Computed values

Compound; Symmetry; System; Theory; E_vac − E_CBM [eV]
Li2TaNbO6; R3; (10-10) slab, terminated by 2 O over Li2TaNbO2, from the bulk band edges; DFT (r2SCAN); 3.42